Computed values

At the r2SCAN+U level, perovskite MnVO3 in Pnma shows a density of 5.11 g/cm³ and an energy above competing phases of 57 meV/atom.

At the r2SCAN, without spin-orbit coupling, at 300 K level, the rubidium silver niobium selenide Rb2AgNbSe4 in Fddd shows a density-of-states mass of the electrons of 4.23 mₑ and a density-of-states mass of the holes of 2.83 mₑ.

At the Boltzmann equation in r2SCAN level, LaMnSbO6 in P312 (remark: without scattering by spins) shows a ratio of the best direction's lattice thermal conductivity to the worst's at 300 K by the Boltzmann equation in r2SCAN of 1.24, a lattice thermal conductivity in its worst direction at 300 K by the Boltzmann equation in r2SCAN of 6.99 W/(m K) and a mean lattice thermal conductivity in r2SCAN at 300 K of 8.13 W/(m K).

Experiment gives Ru2Ge3 (P-4c2) a band gap of 0.34 eV (tetragonal high-temperature phase, high-temperature phase, gap derived from resistivity, resistivity vs temperature). According to HSE06, Ru2Ge3 in P-4c2 has a computed least direct gap of 0.78 eV and a computed band gap with spin-orbit coupling of 0.78 eV.

At the r2SCAN level, the titanium telluride Ti2Te in C2/m shows a ratio of the second-greatest to the greatest of the three principal plasma energies of 0.59, a share of sunlight that a flat surface absorbs of 50 %, a transmittance of daylight through a film 10 nm thick of 31 %, a plasmonic quality −ε1/ε2 at 250 nm of 0.05, a reflectance at 250 nm of 39 % and a contrast of the reflectance between polarisations at 250 nm of 6 points.

At the phonons alone in r2SCAN, at 300 K level, intermetallic Y2MgAg3 in P-3m1 shows a mean free path of electrons at 300 K in r2SCAN, with any correction for spin-orbit coupling of 3.4 nm and a phonon-limited resistivity at 300 K of 55.89 μΩ cm.

According to Boltzmann equation in the hybrid HSE06, the magnesium mercury zinc selenide Mg2HgZn2Se5 in I-4m2 (temperature: 300) has a mean lattice thermal conductivity at 300 K by the Boltzmann equation in HSE06 of 3.05 W/(m K), a lattice thermal conductivity in its worst direction at 300 K by the Boltzmann equation in HSE06 of 1.30 W/(m K), a ratio of the best direction's lattice thermal conductivity to the worst's at 300 K by the Boltzmann equation in HSE06 of 3.02, a mean width of the phonons, as a share of their frequency, at 300 K by the Boltzmann equation in HSE06 of 2.30 % and a share of the lattice thermal conductivity that is tunnelling between modes at 300 K by the Boltzmann equation in HSE06 of 4.00 %.

At the r2SCAN+rVV10 level, a (321) slab of tetragonal InTe in I4/mcm shows a surface energy of 0.35 J/m².

At the r2SCAN+U level, pyrophanite (MnTiO3) in R-3 shows a free path beyond which half of the heat is carried at 300 K by the Boltzmann equation in r2SCAN+U of 46.8 nm and a share of the heat-carrying phonons' scattering that is by four-phonon collisions at 300 K by the Boltzmann equation in r2SCAN+U of 7.0 %.

At the r2SCAN level, a (100) slab of wurtzite-derived CdGeN2 shows an ionization potential of 5.36 eV.

According to HSE06, Ag2BeGeO4 in Pc has a formation energy of -1.37 eV per atom.

According to r2SCAN, trigonal YOF has a lattice thermal conductivity in its best direction at 300 K by the Boltzmann equation in r2SCAN of 8.46 W/(m K).